Computed values

Calculations on a single Mo adatom on Cu(111) with a quarter monolayer of N with RPBE (remark: not checked against measurements; the adatom is metastable, as it's lower once it enters or rearranges the surface; it may sink or react before it hops; the added element's arrangement is assumed) yield an adatom migration barrier for hopping in the most favorable direction of 2.039 eV.